Task: estimate the r²SCAN+rVV10 result for TiV3Pb2Ge2 (P3m1).
Answer: average DOS within approximately ±0.2 eV of the Fermi level 0.763 states/eV per atom, spin polarisation near the Fermi level 37.37 % and maximum local spin moment 1.703 Bohr magnetons